First-principles data

crystal; space group; case; method; result
tetragonal GeS2; P42/nmc; -3% biaxial strain in the (001) plane; DFT-LDA; "strain-induced change in total energy 16.67 meV per atom; mean biaxial stress (tension positive) -4.486 GPa"
orthorhombic YSc2N3; Immm; +0.5% uniaxial strain along [100]; r2SCAN meta-GGA; "strain-induced change in total energy 0.302 meV per atom; σ (uniaxial, tension positive) 1.785 GPa"
BaSrTi2O6; P4/mmm; +1% uniaxial strain along [001]; rigid-ion Morse (force field); "strain-induced change in total energy 0.545 meV per atom; σ (uniaxial, tension positive) 1.415 GPa"
wurtzite-derived MgGeN2; -; +3% biaxial strain in the (100) plane, other dimensions held; optB88-vdW; "strain-induced change in total energy 22.41 meV per atom; mean biaxial stress (tension positive) 9.383 GPa"